DD-r2SCAN run on monoclinic ZrO2 (space group P2_1/c), titanium-on-zirconium substitution (Ti_{Zr}), total magnetic moment 1 μB for q = +1 and 0 μB for q = 0 (remark: the same atoms are lower as another defect; such values missed their lab check) finished: vertical emission energy for radiative electron capture at charge state +1 = 3.76 eV
DFT (r2SCAN) run on diamond cubic Si (space group Fd-3m), oxygen in an interstitial position adjacent to substitutional nitrogen (O_{i}–N_{Si}), total magnetic moment 0 μB for q = +1 and 1 μB for q = 0 (remark: such energies were too low in their lab check) finished: vertical emission energy for radiative electron capture at charge state +1 = 0.25 eV, vertical photoionization energy for hole emission from charge state +1 = 0.53 eV